Relaxed structures from a DFT study of Mn substituting for Al at the Σ9 (221)[1-10] symmetric tilt grain boundary in CsCl-type RuAl

They can include metastable forms and reference structures, such as a clean host or a free molecule. Learned potentials proposed many of the starting structures, and made any amorphous part.

A periodic cell (Al71MnRu72, net moment 1.5 μB), relaxed in r2SCAN with the first 21 atoms held:
144
Lattice="6.328 6.328 0 -6.328 6.328 0 0 0 24.4298" pbc="T T T"
Al 0 2.816 0
Ru -2.109 4.213 0
Ru 2.109 4.213 0
Al -4.219 5.723 0
Al 0 5.723 0
Al 4.219 5.723 0
Al -2.109 9.144 0
Al 2.109 9.144 0
Ru 0 10.541 0
Ru -4.219 7.875 1.265
Ru 0 7.875 1.265
Ru 4.219 7.875 1.265
Al -2.109 6.27 1.67
Al 2.109 6.27 1.67
Al 0 12.598 1.67
Al -2.109 6.27 22.76
Al 2.109 6.27 22.76
Al 0 12.598 22.76
Ru -4.219 7.875 23.165
Ru 0 7.875 23.165
Ru 4.219 7.875 23.165
Ru -4.217 4.907 2.189
Ru 0.001 4.906 2.188
Ru 4.218 4.907 2.189
Al 0.001 9.952 2.648
Al -2.108 3.623 2.653
Al 2.111 3.623 2.653
Ru 0.002 2.118 2.939
Ru -2.109 8.446 2.94
Ru 2.112 8.446 2.94
Al -4.217 7.013 3.684
Al 0.001 7.012 3.679
Al 4.22 7.013 3.684
Ru -2.108 5.639 4.166
Ru 2.109 5.638 4.165
Ru 0 11.965 4.163
Al 0 4.191 4.644
Al -2.109 10.524 4.648
Al 2.11 10.524 4.648
Ru -2.109 2.82 5.094
Ru 2.11 2.82 5.094
Ru 0 9.148 5.085
Al 0 1.445 5.554
Al -2.109 7.776 5.561
Al 2.109 7.776 5.56
Ru -4.215 6.331 6.112
Ru 0 6.326 6.103
Ru 4.216 6.331 6.111
Al -2.108 4.884 6.667
Al 2.11 4.884 6.666
Al 0 11.211 6.66
Ru 0.001 3.509 7.122
Ru -2.11 9.842 7.126
Ru 2.111 9.842 7.126
Al 0 8.464 7.546
Al -2.112 2.134 7.573
Al 2.113 2.135 7.574
Ru 0.001 0.69 8.052
Ru -2.099 7.02 8.067
Ru 2.1 7.021 8.066
Al -4.217 5.646 8.538
Al 0 5.645 8.524
Al 4.217 5.647 8.538
Ru -2.093 4.215 9.285
Ru 2.093 4.216 9.283
Ru -0.001 10.521 9.28
Al 0 2.704 9.559
Al -2.124 9.038 9.559
Al 2.122 9.038 9.559
Ru -4.221 7.751 10.035
Ru 0 7.769 10.047
Ru 4.221 7.751 10.033
Al 0.001 0.054 10.54
Al -2.117 6.385 10.56
Al 2.118 6.384 10.558
Ru -4.217 4.775 10.955
Ru 0 4.812 10.974
Ru 4.225 4.776 10.954
Ru 0 2.122 12.215
Al -2.121 3.493 12.224
Al 2.121 3.494 12.208
Al -4.232 6.929 12.216
Mn 0 6.881 12.216
Al 4.23 6.929 12.214
Ru -2.073 8.419 12.217
Ru 2.071 8.42 12.215
Al -0.001 9.854 12.209
Ru -4.224 4.775 13.476
Ru 0 4.812 13.457
Ru 4.221 4.775 13.476
Al -0.001 0.056 13.889
Al -2.118 6.385 13.873
Al 2.117 6.385 13.871
Ru -4.221 7.752 14.397
Ru 0 7.772 14.384
Ru 4.221 7.752 14.396
Al -0.001 2.705 14.872
Al -2.124 9.039 14.872
Al 2.124 9.039 14.872
Ru -2.093 4.218 15.147
Ru 2.092 4.217 15.145
Ru 0 10.521 15.148
Al -4.217 5.646 15.893
Al 0 5.646 15.905
Al 4.217 5.646 15.892
Ru 0 0.69 16.378
Ru -2.1 7.022 16.365
Ru 2.1 7.022 16.364
Al -2.112 2.136 16.855
Al 2.111 2.136 16.856
Al 0 8.465 16.885
Ru -0.001 3.51 17.308
Ru -2.112 9.843 17.305
Ru 2.11 9.843 17.305
Al -2.109 4.884 17.764
Al 2.108 4.884 17.763
Al 0 11.211 17.769
Ru -4.216 6.331 18.319
Ru 0 6.326 18.328
Ru 4.215 6.331 18.319
Al 0 1.446 18.876
Al -2.109 7.776 18.87
Al 2.108 7.776 18.87
Ru -2.11 2.819 19.335
Ru 2.11 2.819 19.335
Ru 0 9.147 19.344
Al 0 4.19 19.787
Al -2.11 10.523 19.782
Al 2.109 10.523 19.782
Ru -2.109 5.638 20.264
Ru 2.108 5.638 20.264
Ru -0.001 11.965 20.266
Al -4.218 7.013 20.746
Al 4.218 7.013 20.746
Al 0 7.012 20.751
Ru 0 2.117 21.491
Ru -2.11 8.446 21.491
Ru 2.11 8.446 21.491
Al -2.109 3.623 21.776
Al 2.109 3.623 21.777
Al 0 9.952 21.781
Ru -4.218 4.906 22.241
Ru 0 4.906 22.241
Ru 4.218 4.906 22.241

A periodic cell (Al71MnRu72, net moment 2 μB), relaxed in r2SCAN with the first 21 atoms held:
144
Lattice="6.328 6.328 0 -6.328 6.328 0 0 0 24.4298" pbc="T T T"
Al 0 2.816 0
Ru -2.109 4.213 0
Ru 2.109 4.213 0
Al -4.219 5.723 0
Al 0 5.723 0
Al 4.219 5.723 0
Al -2.109 9.144 0
Al 2.109 9.144 0
Ru 0 10.541 0
Ru -4.219 7.875 1.265
Ru 0 7.875 1.265
Ru 4.219 7.875 1.265
Al -2.109 6.27 1.67
Al 2.109 6.27 1.67
Al 0 12.598 1.67
Al -2.109 6.27 22.76
Al 2.109 6.27 22.76
Al 0 12.598 22.76
Ru -4.219 7.875 23.165
Ru 0 7.875 23.165
Ru 4.219 7.875 23.165
Ru -4.218 4.904 2.187
Ru 0 4.905 2.188
Ru 4.219 4.905 2.188
Al 2.11 3.621 2.65
Al -2.108 3.622 2.651
Al 0.001 9.95 2.651
Ru 0 2.116 2.939
Ru -2.106 8.444 2.939
Ru 2.111 8.443 2.937
Al -4.218 7.008 3.68
Al 0 7.008 3.685
Al 4.22 7.008 3.684
Ru -2.108 5.634 4.165
Ru 2.11 5.635 4.16
Ru -0.001 11.962 4.165
Al 0 4.191 4.646
Al -2.109 10.519 4.645
Al 2.11 10.514 4.644
Ru -2.109 2.815 5.091
Ru 2.109 2.812 5.086
Ru 0.001 9.143 5.091
Al -0.001 1.439 5.557
Al -2.107 7.767 5.558
Al 2.11 7.769 5.552
Ru -4.218 6.315 6.103
Ru 0.007 6.323 6.115
Ru 4.213 6.324 6.115
Al 2.11 4.878 6.648
Al -2.106 4.877 6.665
Al -0.001 11.205 6.665
Ru 0.004 3.504 7.122
Ru -2.111 9.832 7.122
Ru 2.11 9.826 7.128
Al -2.11 2.13 7.559
Al 2.11 2.11 7.552
Al 0.002 8.458 7.559
Ru -0.005 0.688 8.061
Ru -2.103 7.015 8.061
Ru 2.11 6.996 8.089
Al -4.218 5.648 8.532
Al -0.003 5.629 8.546
Al 4.222 5.628 8.546
Ru 2.11 4.205 9.228
Ru -2.119 4.197 9.289
Ru 0.01 10.525 9.289
Al 0.013 2.72 9.561
Al -2.122 9.048 9.56
Al 2.11 9.014 9.578
Ru 0.003 7.747 10.005
Ru 4.217 7.747 10.005
Ru -4.219 7.765 10.024
Al 0.01 0.065 10.551
Mn 2.11 6.297 10.608
Al -2.118 6.393 10.551
Ru -4.217 4.778 10.951
Ru -0.029 4.782 10.962
Ru 4.251 4.781 10.962
Al 2.109 3.541 12.106
Ru 0 2.128 12.211
Al -4.219 6.949 12.215
Al 0.006 6.948 12.201
Al 4.211 6.949 12.201
Ru -2.111 8.456 12.21
Ru 2.109 8.462 12.205
Al -2.111 3.524 12.326
Al 0.001 9.851 12.331
Ru -4.219 4.811 13.481
Ru 0.022 4.798 13.487
Ru 4.194 4.798 13.487
Al -0.007 0.07 13.886
Al -2.104 6.398 13.885
Al 2.109 6.408 13.87
Ru -4.219 7.769 14.404
Ru 0 7.764 14.394
Ru 4.217 7.764 14.394
Al -0.007 2.718 14.864
Al -2.103 9.046 14.864
Al 2.109 9.056 14.86
Ru 2.109 4.225 15.145
Ru -2.107 4.23 15.163
Ru -0.004 10.558 15.163
Al -4.219 5.662 15.899
Al -0.003 5.661 15.899
Al 4.22 5.661 15.899
Ru -0.001 0.707 16.38
Ru -2.109 7.035 16.38
Ru 2.109 7.034 16.371
Al -2.111 2.148 16.855
Al 2.109 2.147 16.862
Al 0.001 8.476 16.855
Ru -0.001 3.523 17.307
Ru -2.11 9.852 17.307
Ru 2.109 9.851 17.305
Al -2.111 4.893 17.77
Al 2.109 4.894 17.766
Al 0 11.221 17.77
Ru -4.219 6.338 18.324
Ru 0 6.339 18.323
Ru 4.218 6.339 18.323
Al 0 1.456 18.877
Al -2.11 7.784 18.877
Al 2.109 7.784 18.872
Ru -2.109 2.824 19.337
Ru 2.109 2.826 19.338
Ru -0.001 9.152 19.337
Al -0.001 4.2 19.784
Al -2.11 10.528 19.784
Al 2.109 10.526 19.783
Ru -2.11 5.643 20.265
Ru 2.109 5.643 20.264
Ru 0 11.97 20.265
Al -4.219 7.018 20.749
Al 0 7.017 20.748
Al 4.218 7.017 20.748
Ru -0.001 2.12 21.492
Ru -2.109 8.448 21.492
Ru 2.11 8.448 21.491
Al -2.11 3.625 21.777
Al 2.109 3.625 21.778
Al 0 9.953 21.777
Ru -4.219 4.909 22.24
Ru 0 4.908 22.241
Ru 4.218 4.908 22.241

A periodic cell (Al71MnRu72, net moment 1.9 μB), relaxed in r2SCAN with the first 21 atoms held:
144
Lattice="6.328 6.328 0 -6.328 6.328 0 0 0 24.4298" pbc="T T T"
Al 0 2.816 0
Ru -2.109 4.213 0
Ru 2.109 4.213 0
Al -4.219 5.723 0
Al 0 5.723 0
Al 4.219 5.723 0
Al -2.109 9.144 0
Al 2.109 9.144 0
Ru 0 10.541 0
Ru -4.219 7.875 1.265
Ru 0 7.875 1.265
Ru 4.219 7.875 1.265
Al -2.109 6.27 1.67
Al 2.109 6.27 1.67
Al 0 12.598 1.67
Al -2.109 6.27 22.76
Al 2.109 6.27 22.76
Al 0 12.598 22.76
Ru -4.219 7.875 23.165
Ru 0 7.875 23.165
Ru 4.219 7.875 23.165
Ru -4.218 4.908 2.184
Ru 0.001 4.908 2.189
Ru 4.219 4.908 2.189
Al -2.108 3.625 2.651
Al 2.11 3.623 2.652
Al 0.001 9.953 2.651
Ru 0.001 2.119 2.939
Ru -2.107 8.447 2.939
Ru 2.112 8.446 2.939
Al -4.218 7.01 3.685
Al 0.001 7.015 3.685
Al 4.219 7.015 3.685
Ru -2.106 5.641 4.163
Ru 2.11 5.639 4.163
Ru -0.003 11.969 4.163
Al 0.001 4.195 4.647
Al -2.109 10.523 4.647
Al 2.11 10.529 4.627
Ru -2.113 2.824 5.095
Ru 2.11 2.816 5.092
Ru 0.004 9.152 5.094
Al 0 1.447 5.562
Al -2.109 7.775 5.562
Al 2.11 7.777 5.551
Ru -4.218 6.321 6.116
Ru 0.01 6.335 6.112
Ru 4.21 6.335 6.113
Al -2.104 4.891 6.655
Al 2.11 4.877 6.656
Al -0.003 11.219 6.654
Ru 0.002 3.517 7.126
Ru -2.109 9.844 7.126
Ru 2.11 9.839 7.128
Al -2.104 2.142 7.573
Al 2.11 2.134 7.572
Al -0.004 8.47 7.573
Ru -0.003 0.687 8.063
Ru -2.105 7.015 8.063
Ru 2.11 7.049 8.062
Al -4.218 5.63 8.55
Al 0.016 5.659 8.533
Al 4.203 5.659 8.533
Ru -2.108 4.209 9.246
Ru -0.001 10.537 9.245
Ru 2.109 4.219 9.27
Al 0.007 2.704 9.562
Al -2.116 9.033 9.562
Mn 2.11 9.095 9.563
Ru -4.218 7.743 10.03
Ru 0.013 7.772 10.033
Ru 4.207 7.772 10.033
Al 2.11 6.4 10.545
Al 0.009 0.039 10.551
Al -2.116 6.368 10.552
Ru -0.004 4.783 10.941
Ru 4.226 4.784 10.941
Ru -4.216 4.788 10.984
Al -2.122 3.507 12.133
Al 0.014 9.834 12.126
Ru -0.006 2.121 12.209
Al 2.11 3.52 12.206
Al -0.002 6.924 12.217
Al 4.22 6.924 12.217
Al -4.219 6.964 12.226
Ru -2.104 8.449 12.21
Ru 2.109 8.423 12.227
Ru -4.22 4.795 13.484
Ru -0.011 4.772 13.482
Ru 4.232 4.771 13.482
Al 0 0.067 13.885
Al -2.109 6.393 13.886
Al 2.109 6.376 13.886
Ru 0.001 7.748 14.405
Ru 4.217 7.748 14.405
Ru -4.219 7.751 14.415
Al -0.001 2.702 14.87
Al -2.109 9.029 14.871
Al 2.109 9.03 14.862
Ru -2.113 4.213 15.143
Ru 0.003 10.541 15.142
Ru 2.109 4.207 15.153
Al -4.218 5.645 15.905
Al 0.003 5.644 15.894
Al 4.216 5.644 15.894
Ru 0 0.688 16.382
Ru -2.108 7.016 16.382
Ru 2.109 7.02 16.381
Al -2.109 2.135 16.86
Al 2.109 2.135 16.867
Al -0.001 8.464 16.86
Ru -0.001 3.511 17.306
Ru -2.109 9.839 17.306
Ru 2.109 9.838 17.305
Al -2.11 4.878 17.768
Al 2.109 4.88 17.768
Al 0 11.206 17.768
Ru -4.219 6.327 18.326
Ru -0.001 6.327 18.321
Ru 4.219 6.327 18.321
Al 0 1.448 18.877
Al -2.11 7.776 18.878
Al 2.109 7.775 18.878
Ru -2.109 2.816 19.337
Ru 2.109 2.817 19.339
Ru 0 9.144 19.338
Al -0.001 4.192 19.785
Al -2.109 10.52 19.785
Al 2.109 10.519 19.785
Ru -2.11 5.636 20.265
Ru 2.109 5.636 20.265
Ru 0 11.964 20.265
Al 0 7.011 20.748
Al 4.218 7.011 20.748
Al -4.219 7.011 20.75
Ru 0 2.117 21.491
Ru -2.109 8.445 21.492
Ru 2.109 8.445 21.492
Al -2.109 3.622 21.778
Al 2.109 3.623 21.779
Al 0 9.951 21.778
Ru -4.218 4.906 22.241
Ru 0 4.905 22.241
Ru 4.218 4.906 22.241

A periodic cell (Al71MnRu72, net moment 2.6 μB), relaxed in r2SCAN with the first 21 atoms held:
144
Lattice="6.328 6.328 0 -6.328 6.328 0 0 0 24.4298" pbc="T T T"
Al 0 2.816 0
Ru -2.109 4.213 0
Ru 2.109 4.213 0
Al -4.219 5.723 0
Al 0 5.723 0
Al 4.219 5.723 0
Al -2.109 9.144 0
Al 2.109 9.144 0
Ru 0 10.541 0
Ru -4.219 7.875 1.265
Ru 0 7.875 1.265
Ru 4.219 7.875 1.265
Al -2.109 6.27 1.67
Al 2.109 6.27 1.67
Al 0 12.598 1.67
Al -2.109 6.27 22.76
Al 2.109 6.27 22.76
Al 0 12.598 22.76
Ru -4.219 7.875 23.165
Ru 0 7.875 23.165
Ru 4.219 7.875 23.165
Ru -4.218 4.907 2.188
Ru 0.001 4.906 2.189
Ru 4.219 4.907 2.188
Al -2.108 3.623 2.651
Al 2.111 3.623 2.651
Al 0.001 9.951 2.651
Ru 0.002 2.118 2.939
Ru -2.108 8.446 2.94
Ru 2.111 8.446 2.939
Al -4.218 7.012 3.682
Al 0.001 7.012 3.682
Al 4.22 7.012 3.682
Ru -2.109 5.638 4.164
Ru 2.11 5.638 4.164
Ru 0.001 11.967 4.163
Al 0.001 4.195 4.646
Al -2.109 10.522 4.645
Al 2.11 10.522 4.645
Ru -2.108 2.819 5.091
Ru 2.109 2.819 5.092
Ru 0 9.147 5.091
Al 0.001 1.447 5.556
Al -2.108 7.776 5.555
Al 2.11 7.776 5.555
Ru -4.217 6.33 6.107
Ru 0.001 6.329 6.108
Ru 4.219 6.33 6.108
Al -2.108 4.883 6.662
Al 2.11 4.883 6.662
Al 0.001 11.212 6.659
Ru 0.001 3.511 7.126
Ru -2.108 9.84 7.122
Ru 2.111 9.841 7.122
Al -2.109 2.136 7.569
Al 2.112 2.135 7.569
Al 0.001 8.465 7.566
Ru 0.001 0.695 8.055
Ru -2.108 7.02 8.055
Ru 2.11 7.02 8.054
Al -4.221 5.648 8.533
Al 0.001 5.643 8.533
Al 4.222 5.648 8.533
Ru -2.114 4.21 9.281
Ru 2.114 4.21 9.28
Ru 0.001 10.537 9.265
Al 0 2.708 9.572
Al -2.098 9.039 9.564
Al 2.098 9.039 9.564
Ru -4.216 7.756 10.029
Ru 0.001 7.75 10.024
Ru 4.218 7.756 10.029
Al -2.104 6.394 10.547
Al 2.106 6.393 10.546
Al 0.001 0.039 10.55
Ru -4.19 4.789 10.95
Ru 0.003 4.793 10.951
Ru 4.195 4.788 10.95
Ru 0 2.108 12.216
Al -2.088 3.521 12.214
Al 2.09 3.521 12.21
Al -4.22 6.939 12.215
Al 4.221 6.939 12.215
Al 0 6.958 12.215
Ru -2.118 8.462 12.215
Ru 2.119 8.462 12.215
Mn 0 9.906 12.232
Ru -4.189 4.791 13.479
Ru 0.002 4.793 13.48
Ru 4.189 4.79 13.48
Al 0.001 0.039 13.881
Al -2.104 6.396 13.884
Al 2.105 6.396 13.884
Ru -4.216 7.758 14.401
Ru 0.001 7.752 14.405
Ru 4.217 7.758 14.401
Al 0.001 2.708 14.859
Al -2.096 9.041 14.866
Al 2.098 9.041 14.866
Ru -2.112 4.212 15.148
Ru 2.114 4.211 15.148
Ru 0.001 10.539 15.167
Al -4.221 5.649 15.897
Al 0.001 5.644 15.897
Al 4.222 5.649 15.897
Ru 0.001 0.696 16.376
Ru -2.107 7.022 16.376
Ru 2.109 7.022 16.376
Al -2.11 2.137 16.861
Al 2.111 2.137 16.861
Al 0 8.467 16.864
Ru 0 3.513 17.305
Ru -2.11 9.843 17.308
Ru 2.11 9.843 17.308
Al -2.109 4.883 17.768
Al 2.109 4.883 17.767
Al 0.001 11.213 17.772
Ru -4.217 6.33 18.323
Ru 0 6.33 18.322
Ru 4.218 6.33 18.323
Al 0.001 1.448 18.874
Al -2.109 7.777 18.875
Al 2.11 7.777 18.875
Ru -2.108 2.818 19.338
Ru 2.109 2.818 19.338
Ru 0.001 9.146 19.339
Al 0 4.194 19.784
Al -2.109 10.521 19.785
Al 2.11 10.521 19.785
Ru -2.11 5.638 20.265
Ru 2.109 5.638 20.265
Ru 0 11.966 20.266
Al -4.218 7.012 20.748
Al 0 7.012 20.748
Al 4.218 7.013 20.748
Ru 0 2.118 21.491
Ru -2.11 8.446 21.491
Ru 2.11 8.446 21.491
Al -2.109 3.623 21.778
Al 2.11 3.623 21.778
Al 0 9.951 21.778
Ru -4.219 4.906 22.241
Ru 0 4.906 22.241
Ru 4.219 4.906 22.241

A slab (Al71MnRu72, net moment 9.9 μB), relaxed in r2SCAN with the first 21 atoms held:
144
Lattice="6.328 6.328 0 -6.328 6.328 0 0 0 36.23" pbc="T T F"
Al -2.109 6.254 15.664
Al 2.109 6.254 15.664
Al 0 12.582 15.664
Ru -4.219 7.867 16.067
Ru 0 7.867 16.067
Ru 4.219 7.867 16.067
Ru -2.109 4.2 17.331
Ru 2.109 4.2 17.331
Al -4.219 5.71 17.33
Al 0 5.71 17.33
Al 4.219 5.71 17.33
Ru 0 10.528 17.331
Al 0 2.807 17.37
Al -2.109 9.135 17.37
Al 2.109 9.135 17.37
Ru -4.219 7.859 18.601
Ru 0 7.859 18.601
Ru 4.219 7.859 18.601
Al -2.109 6.256 18.995
Al 2.109 6.256 18.995
Al 0 12.584 18.995
Ru -4.22 4.96 6.461
Ru -0.005 4.986 6.494
Ru 4.221 4.985 6.495
Al 0.029 0.085 6.804
Al -2.141 6.412 6.805
Al 2.108 6.449 6.822
Ru -4.22 7.721 7.268
Ru -0.017 7.7 7.275
Ru 4.233 7.701 7.275
Al 0.008 2.728 7.769
Al -2.119 9.054 7.77
Al 2.108 9.075 7.77
Ru -2.091 4.192 8.049
Ru 2.109 4.215 8.033
Ru -0.02 10.52 8.048
Mn -4.219 5.636 8.779
Al 0 5.655 8.845
Al 4.217 5.655 8.845
Ru 0.021 0.676 9.273
Ru -2.131 7.004 9.273
Ru 2.109 7.028 9.286
Al -2.117 2.118 9.746
Al 2.109 2.117 9.739
Al 0.007 8.446 9.746
Ru 0 3.49 10.202
Ru -2.11 9.818 10.202
Ru 2.109 9.841 10.203
Al -2.107 4.873 10.664
Al 2.109 4.88 10.675
Al -0.002 11.201 10.664
Ru -4.219 6.308 11.202
Ru -0.006 6.323 11.225
Ru 4.225 6.323 11.226
Al 0.002 1.434 11.773
Al -2.111 7.762 11.773
Al 2.109 7.757 11.784
Ru -2.112 2.812 12.232
Ru 2.109 2.806 12.228
Ru 0.002 9.14 12.231
Al 0 4.182 12.684
Al -2.11 10.509 12.685
Al 2.109 10.508 12.688
Ru -2.119 5.633 13.162
Ru 2.108 5.631 13.167
Ru 0.008 11.961 13.162
Al -0.004 7.005 13.648
Al 4.222 7.005 13.648
Al -4.219 7.011 13.655
Ru -0.001 2.11 14.399
Ru -2.106 8.438 14.4
Ru 2.11 8.438 14.402
Al -2.108 3.614 14.672
Al 2.11 3.613 14.672
Al 0 9.942 14.672
Ru -4.218 4.896 15.143
Ru -0.001 4.897 15.14
Ru 4.22 4.897 15.14
Ru -4.219 4.89 19.518
Ru 0 4.89 19.518
Ru 4.218 4.89 19.518
Al -2.109 3.607 19.982
Al 2.109 3.607 19.982
Al 0 9.935 19.982
Ru 0 2.097 20.278
Ru -2.11 8.425 20.278
Ru 2.109 8.425 20.278
Al -4.219 6.988 21.029
Al -0.001 6.988 21.029
Al 4.218 6.988 21.029
Ru -2.11 5.624 21.489
Ru 2.108 5.623 21.489
Ru -0.001 11.951 21.489
Al -0.001 4.188 21.975
Al -2.11 10.516 21.975
Al 2.109 10.516 21.975
Ru -2.11 2.798 22.42
Ru 2.109 2.798 22.42
Ru 0 9.126 22.42
Al 0 1.427 22.899
Al -2.11 7.755 22.899
Al 2.109 7.755 22.899
Ru -4.219 6.321 23.477
Ru -0.001 6.321 23.477
Ru 4.218 6.321 23.477
Al -2.11 4.882 23.955
Al 2.109 4.882 23.955
Al 0 11.21 23.954
Ru 0 3.507 24.443
Ru -2.109 9.835 24.443
Ru 2.109 9.835 24.443
Al -2.109 2.123 24.914
Al 2.109 2.123 24.914
Al 0 8.45 24.914
Ru 0 0.68 25.411
Ru -2.109 7.008 25.411
Ru 2.11 7.008 25.411
Al -4.219 5.586 25.973
Al 0 5.586 25.973
Al 4.219 5.586 25.973
Ru -2.11 4.217 26.448
Ru 2.109 4.217 26.448
Ru 0 10.545 26.448
Al 0 2.788 26.904
Al -2.11 9.116 26.904
Al 2.109 9.116 26.904
Ru -4.219 7.711 27.359
Ru -0.001 7.711 27.359
Ru 4.218 7.711 27.359
Al -0.001 0.001 27.902
Al -2.11 6.328 27.902
Al 2.109 6.328 27.902
Ru -4.22 4.895 28.494
Ru -0.001 4.895 28.494
Ru 4.218 4.895 28.494
Al -2.11 3.473 28.87
Al 2.109 3.473 28.87
Al 0 9.801 28.87
Ru 0 2.109 29.372
Ru -2.109 8.437 29.372
Ru 2.109 8.437 29.372
Al -4.219 7.091 29.735
Al -0.001 7.091 29.735
Al 4.218 7.091 29.735

A slab (Al71MnRu72, net moment 10.4 μB), relaxed in r2SCAN with the first 21 atoms held:
144
Lattice="6.328 6.328 0 -6.328 6.328 0 0 0 36.23" pbc="T T F"
Al -2.109 6.254 15.664
Al 2.109 6.254 15.664
Al 0 12.582 15.664
Ru -4.219 7.867 16.067
Ru 0 7.867 16.067
Ru 4.219 7.867 16.067
Ru -2.109 4.2 17.331
Ru 2.109 4.2 17.331
Al -4.219 5.71 17.33
Al 0 5.71 17.33
Al 4.219 5.71 17.33
Ru 0 10.528 17.331
Al 0 2.807 17.37
Al -2.109 9.135 17.37
Al 2.109 9.135 17.37
Ru -4.219 7.859 18.601
Ru 0 7.859 18.601
Ru 4.219 7.859 18.601
Al -2.109 6.256 18.995
Al 2.109 6.256 18.995
Al 0 12.584 18.995
Ru -4.22 4.967 6.49
Ru -0.001 4.964 6.49
Ru 4.217 4.965 6.49
Al -0.002 0.102 6.808
Al -2.109 6.43 6.808
Al 2.108 6.429 6.808
Ru -4.22 7.696 7.258
Ru -0.001 7.698 7.258
Ru 4.217 7.697 7.258
Al -0.001 2.718 7.772
Al -2.111 9.046 7.772
Al 2.108 9.047 7.772
Ru -2.111 4.198 8.024
Ru 2.108 4.197 8.024
Ru -0.002 10.526 8.024
Al -4.22 5.649 8.839
Al -0.001 5.649 8.838
Al 4.217 5.649 8.838
Ru -0.001 0.682 9.279
Ru -2.11 7.01 9.279
Ru 2.108 7.011 9.279
Al 2.108 2.108 9.739
Al -0.001 8.436 9.739
Al 4.218 8.436 9.739
Ru -0.001 3.493 10.201
Ru -2.11 9.821 10.201
Ru 2.108 9.821 10.201
Al -2.11 4.872 10.67
Al 2.109 4.873 10.67
Al -0.001 11.2 10.67
Ru -4.219 6.318 11.229
Ru 0 6.318 11.228
Ru 4.219 6.318 11.229
Al 0 1.434 11.774
Al -2.11 7.762 11.774
Al 2.109 7.762 11.774
Ru -2.11 2.811 12.232
Ru 2.109 2.812 12.232
Ru -0.001 9.139 12.232
Al -0.001 4.18 12.684
Al -2.11 10.507 12.684
Al 2.108 10.507 12.684
Ru -2.111 5.63 13.167
Ru 2.108 5.63 13.167
Ru -0.001 11.958 13.167
Al -4.219 7.009 13.649
Al -0.001 7.008 13.649
Al 4.218 7.008 13.649
Ru 0.001 2.109 14.4
Ru -2.109 8.437 14.4
Ru 2.11 8.438 14.4
Al -2.109 3.612 14.673
Al 2.11 3.612 14.673
Al 0 9.94 14.674
Ru -4.218 4.896 15.14
Ru 0 4.896 15.141
Ru 4.219 4.896 15.141
Ru -4.218 4.89 19.515
Ru 0 4.891 19.519
Ru 4.218 4.891 19.518
Al -2.109 3.608 19.983
Al 2.109 3.607 19.981
Al 0 9.936 19.983
Ru -0.002 2.099 20.277
Ru -2.107 8.427 20.277
Ru 2.11 8.425 20.275
Al -4.219 6.987 21.03
Al 0 6.991 21.032
Al 4.219 6.991 21.032
Ru -2.107 5.625 21.489
Ru 2.109 5.624 21.486
Ru -0.002 11.952 21.489
Al 0 4.185 21.976
Al -2.109 10.513 21.976
Al 2.109 10.52 21.962
Ru -2.115 2.801 22.424
Ru 2.11 2.794 22.418
Ru 0.006 9.129 22.423
Al -0.001 1.424 22.903
Al -2.108 7.752 22.903
Al 2.11 7.753 22.895
Ru -4.219 6.313 23.479
Ru 0.008 6.322 23.477
Ru 4.212 6.322 23.477
Al 2.11 4.873 23.945
Al -2.106 4.886 23.954
Al -0.002 11.213 23.953
Ru -0.001 3.507 24.446
Ru -2.107 9.834 24.445
Ru 2.11 9.83 24.453
Al -2.106 2.123 24.915
Al 2.11 2.117 24.912
Al -0.001 8.451 24.915
Ru -0.005 0.672 25.419
Ru -2.102 7 25.419
Ru 2.11 7.036 25.422
Al -4.217 5.587 25.97
Al 0.014 5.595 25.962
Al 4.207 5.595 25.962
Ru -2.117 4.209 26.448
Ru 2.11 4.221 26.441
Ru 0.01 10.536 26.448
Al 0.001 2.783 26.895
Al -2.108 9.111 26.895
Mn 2.11 9.113 26.915
Ru -4.218 7.714 27.359
Ru 0.01 7.716 27.36
Ru 4.21 7.716 27.361
Al -6.313 6.324 27.906
Al -2.123 6.324 27.906
Al 2.11 6.315 27.913
Ru -4.218 4.903 28.481
Ru -0.022 4.884 28.471
Ru 4.242 4.884 28.471
Al -2.137 3.47 28.878
Al 2.111 3.478 28.859
Al 0.03 9.798 28.878
Ru -0.011 2.116 29.359
Ru -2.095 8.444 29.359
Ru 2.111 8.405 29.383
Al -4.217 7.113 29.74
Al -0.009 7.06 29.729
Al 4.229 7.06 29.73
